Calculated properties

Compound, System, Theory, "C–O distance for the bond formed in the reaction, in the product [angstrom]", "H–O distance for the bond formed in the reaction, in the product [angstrom]"
"hydroxylated monoclinic HfO2(-111), with 2.3 terminal OH and 2.3 bridging OH per nm²", "reaction O-Hf(NEtMe)3* + O3 → O-Hf(NEtMe)2(NMeCHMe-OOOH)* (oxidant's insertion; following O-H* + Hf(NEtMe)4 → O-Hf(NEtMe)3* + HNEtMe; the grafted Hf is bonded to two O of the surface), 1.31 nm² cell", r2SCAN+rVV10, 1.46, 0.99
α-cristobalite SiO2(101) surface with a single-silanol density of 4.9 nm⁻², "reaction O-SiH(NMe2)2* + O3 → O-SiH(NMe2)(NMeCH2-OOOH)* (oxidant's insertion; following O-H* + SiH(NMe2)3 → O-SiH(NMe2)2* + HNMe2; the grafted Si is bonded to one O of the surface), surface supercell of 1.63 nm²", r2SCAN+rVV10, 1.47, 0.97